Crystal & Theory & Remark & log10 of the rate constant of the forward reaction in s⁻¹ at 200 °C & log10 of the rate constant of the forward reaction in s⁻¹ at 300 °C & log10 of the rate constant of the forward reaction in s⁻¹ at 400 °C & log10 of the reverse rate constant in s⁻¹ at 300 °C, per site at unit coverages \\
\hline
transfer of the CH$_{3}$C(O)CHC(CH$_{2}$)O ligand from adsorbed Mo(CH$_{3}$C(O)CHC(CH$_{2}$)O) to the Mo(321) surface, giving Mo* and CH$_{3}$C(O)CHC(CH$_{2}$)O* & harmonic transition-state theory on rev-vdW-DF2 & this method missed its lab check on barriers & 3.5 & 5.1 & 6.2 & 5.5 \\